Computed values

[r2SCAN meta-GGA] ZrB2 in P6/mmm, dissolved Ir, rich limits set by the pure elements or spontaneous vacancies, ignoring other compounds (remark: this method missed its lab check; may not be converged with the cell's size; this route is in doubt): activation energy for Zr-vacancy-mediated diffusion at equilibrium under Zr-rich conditions, referenced to the most stable site = 12.01 eV, equilibrium activation energy Q for diffusion via Zr vacancies in the B-rich limit, measured from its lowest-energy site = 6.11 eV